Simulation summary

When Sn on As's site in zinc-blende GaAs in F-43m (charge 0, spin 1/2, about C1 symmetry) is calculated with DD-PBE0 on HSE06 geometries (remark: probably depends on the cell's size; sensitive to the k-mesh), the sum of As atomic spin populations is 0.57 electrons, the sum of Ga atomic spin populations is 0.27 electrons and the sum of Sn atomic spin populations is 0.17 electrons.